First-principles data

formula & symmetry & system & method & result \\
\hline
ordered Sn$_{0.5}$Ge$_{0.5}$Si$_{2}$N$_{4}$ & #6 & biaxial ε$_{∥}$ = -0.5%, (001) plane & GFN1-xTB (tight binding) & total energy per atom referenced to zero strain 0.546 meV atom⁻¹; average in-plane normal stress (+ tensile, − compressive) -1.492 GPa \\
CrMnF$_{5}$ & #15 & - & r²SCAN & computed lowest unoccupied minus highest occupied band energy on the Brillouin-zone sampling grid (can exceed the band gap, 0 if smaller than 0.1 eV) 1.45 eV \\